crystal & theory & remark & forward activation barrier from the adsorbed reactant [eV] \\
\hline
elementary step MoO2Br* + * → MoOBr* + O* on Mo(111) & optB88-vdW//rev-vdW-DF2 & the same calculation in rev-vdW-DF2 missed its lab check & 0.84 \\
elementary step RuO(C6H6)* + * → Ru(C6H6)* + O* on Ru(0001) & RPBE//rev-vdW-DF2 & the top lies below the separated reactants or products & -0.43 \\